- nitrogen substituting for oxygen near the interface of amorphous HfO2 on amorphous InGaZn4O7, 0.8 Å into the amorphous InGaZn4O7 from interface 2, at a site bonded to 1 Hf + 1 In + 2 Zn: TASK (remark: one site in one model; the glass itself may hold the carrier; includes a wider rearrangement of the stack; not converged with the cell's size; the same calculation in HSE06 missed its lab check) transition level above valence band of amorphous InGaZn4O7 (+5/+4) 0.47 eV